First-principles data

When Y6GaTe5 [C2/m] is calculated with r²SCAN+rVV10, the imaginary part of the interband dielectric function at 3 eV is 4.8 and the imaginary part of the interband dielectric function at 5 eV is 8.0. We ran r2SCAN on TaFeB4 [P6/mmm] and found that its imaginary part of the interband dielectric function at 3 eV is 18 and its imaginary part of the interband dielectric function at 5 eV is 8.5. When CoAlSi [P21/m] is calculated with r2SCAN, the imaginary part of the interband dielectric function at 3 eV is 13 and the imaginary part of the interband dielectric function at 5 eV is 12. When VMo5Rh6 [Immm] is calculated with r2SCAN, the imaginary part of the interband dielectric function at 0.5 eV is 24, the imaginary part of the interband dielectric function at 0.75 eV is 26, the imaginary part of the interband dielectric function at 1 eV is 38, the imaginary part of the interband dielectric function at 1.25 eV is 48, the imaginary part of the interband dielectric function at 1.5 eV is 50 and the imaginary part of the interband dielectric function at 2 eV is 42. We ran r2SCAN on ScNi2In [Fm-3m] and found that its imaginary part of the interband dielectric function at 3 eV is 10 and its imaginary part of the interband dielectric function at 5 eV is 8.6. We ran r2SCAN on ZrCo2Pt [P4/mmm] and found that its imaginary part of the interband dielectric function at 0.5 eV is 23, its imaginary part of the interband dielectric function at 0.75 eV is 12, its imaginary part of the interband dielectric function at 1 eV is 14, its imaginary part of the interband dielectric function at 1.25 eV is 19, its imaginary part of the interband dielectric function at 1.5 eV is 22 and its imaginary part of the interband dielectric function at 2 eV is 39. We ran r2SCAN on MnNi6Rh [P4/mmm] and found that its imaginary part of the interband dielectric function at 0.5 eV is 42, its imaginary part of the interband dielectric function at 0.75 eV is 49, its imaginary part of the interband dielectric function at 1 eV is 47, its imaginary part of the interband dielectric function at 1.25 eV is 40, its imaginary part of the interband dielectric function at 1.5 eV is 34 and its imaginary part of the interband dielectric function at 2 eV is 25. When NiSc6S4 [Cmcm] is calculated with r2SCAN, the imaginary part of the interband dielectric function at 3 eV is 6.4 and the imaginary part of the interband dielectric function at 5 eV is 5.4. When Y4MgIr [F-43m] is calculated with r2SCAN, the imaginary part of the interband dielectric function at 3 eV is 9.5 and the imaginary part of the interband dielectric function at 5 eV is 5.0. We ran r2SCAN on SrIrIn6 [P4/mmm] and found that its imaginary part of the interband dielectric function at 3 eV is 13 and its imaginary part of the interband dielectric function at 5 eV is 5.3. We ran r2SCAN on Sc6Ni5Ag [Cmmm] and found that its imaginary part of the interband dielectric function at 3 eV is 11 and its imaginary part of the interband dielectric function at 5 eV is 8.9. We ran r2SCAN on NbVAs [Pnma] and found that its imaginary part of the interband dielectric function at 3 eV is 18 and its imaginary part of the interband dielectric function at 5 eV is 8.8.